| Compound | System | Method | Remark | IR intensity per cell with the field normal to the surface [km/mol] |
|---|---|---|---|---|
| hydroxylated α-cristobalite SiO₂(101) (single silanols, 4.9 OH/nm²) | band of the bend of OH bonded to Si (mixed with the Si-O stretch of OH bonded to Si; motion of the slab's own bonds; the 4th highest in wavenumber of 6 such; one mode per cell) at the reacting site before the step Si-O-H* + HfCl4 → Si-O-HfCl3* + HCl (earlier: SiCl4 binds at O-H and loses Cl as HCl, then H2O replaces the grafted group's Cl with OH, releasing HCl (three times)), in-plane cell area of 1.6 nm² | r²SCAN+rVV10 | not checked against measurements | 0.3 |